Calculated properties

SrLa2SnO6 (R-3) by PBEsol -> bulk modulus 94 GPa
ordered AlAs0.25Sb0.75 (Amm2) by PBEsol -> bulk modulus 57 GPa
In4AlN4As (Imm2) by SevenNet-l3i5 (machine-learned potential) -> bulk modulus 106 GPa
SnPb3 (Pm-3m) by LAK -> bulk modulus 33 GPa
V2Nb2CN3 (Amm2) by PBEsol -> bulk modulus 326 GPa
LiCuGa2Se3S (P1) by SevenNet-0 (machine-learned potential) -> bulk modulus 46 GPa
Be6ZnS2Se5 (R3m) by PBEsol -> bulk modulus 81 GPa
Sc6Zn2CO (Fm-3m) by HSEsol -> bulk modulus 109 GPa
Sr4PbTeSe4 (I4/m) by MACE-MPA-0 (machine-learned potential) -> bulk modulus 42 GPa
TaMoSi (Cmcm) by PBEsol -> bulk modulus 234 GPa
LaPtZn (P63/mmc) by PBEsol -> bulk modulus 91 GPa
V2GeN (P63/mmc) by PET-OMat-S (machine-learned potential) -> bulk modulus 177 GPa
Sr3TiSn2O9 (P-3m1) by rigid-ion Morse (force field) -> bulk modulus 159 GPa
Cu2HgSnSeS2Te (Cm) by PET-MAD-S 1.6 (machine-learned potential) -> bulk modulus 59 GPa
SrNb2O6 (C2/m) by MACE-MPA-0+D3(BJ) (machine-learned potential) -> bulk modulus 90 GPa
Sc3CSn (Pm-3m) by PET-OMAD-S (machine-learned potential) -> bulk modulus 103 GPa
Ni4ZnAl3 (P4/mmm) by PET-OMat-S (machine-learned potential) -> bulk modulus 155 GPa
In4NPAs2 (P3m1) by HSE06 -> bulk modulus 70 GPa
MoAl5 (P-62m) by HSE06 -> bulk modulus 124 GPa
Y6AlGaCN (F-43m) by HSE06 -> bulk modulus 90 GPa
BaNbAuAs2 (I-4m2) by PBEsol -> bulk modulus 68 GPa
BaCd2C3N6 (C2/m) by PET-OMAD-S (machine-learned potential) -> bulk modulus 75 GPa
Cd2Mg3ZnTe6 (P1) by PBEsol -> bulk modulus 40 GPa
ordered GaI1.5Br0.5 (C2) by r2SCAN+D3(BJ) (remark: doubtful: it relaxed to a cell whose proportions differ from the given one's by over 8%) -> bulk modulus 9 GPa